The reaction C3H9Si* + H2 → C3H10Si + H* at a full inhibitor layer of (diethylamino)trimethylsilane (bound by SiMe3(NEt2) + H* → SiC3H9* + C4H11N; 0.7 per nm²) on methylated amorphous SiO2 with 2.8 × 10¹⁴ Si-CH3/cm² and 1.4 × 10¹⁴ OH/cm² (SiOCH model) (1.45 nm² periodic slab, gas held at 10 Pa) was studied in transition-state theory on rev-vdW-DF2//r2SCAN+rVV10 (remark: r2SCAN+rVV10 missed its lab check on layers' densities and losses; one patch of a glass that a learned potential made; the slab may have a lower form), where its log10 of the site-normalised net rate (s⁻¹) at 150 °C, parallel reactions not considered equals -27.4, its log10 of the site-normalised net rate (s⁻¹) at 250 °C, parallel reactions not considered equals -21.7, its log10 of the site-normalised net rate (s⁻¹) at 350 °C, parallel reactions not considered equals -17.7 and its log10 of the site-normalised net rate (s⁻¹) at 450 °C, parallel reactions not considered equals -14.9.
Within transition-state theory on optB88-vdW//r2SCAN+rVV10, the reaction [C2F3O2]* + Hf(NMe2)4 → NMe2* + [C2F3O2]Hf(NMe2)3 (Hf(NMe2)4 = tetrakis(dimethylamido)hafnium) at a full inhibitor layer of CF3COOH (bound by CF3COOH + NH2* → C2O2F3* + NH3; 3.4 per nm²) on a-Si3N4 surface bearing 4.3 NH2 groups and 4.3 NH groups per nm² (1.16 nm² periodic slab, gas held at 10 Pa) (remark: not checked against measurements; an unconfirmed saddle; its edge-sharing tetrahedra may be unusually reactive; one patch of a glass that a learned potential made; the slab has a lower form; with estimated vibrations) is found to have a log10 of the site-normalised net rate (s⁻¹) at 150 °C, parallel reactions not considered of -26.2, a log10 of the site-normalised net rate (s⁻¹) at 250 °C, parallel reactions not considered of -22.3 and a log10 of the site-normalised net rate (s⁻¹) at 350 °C, parallel reactions not considered of -19.7.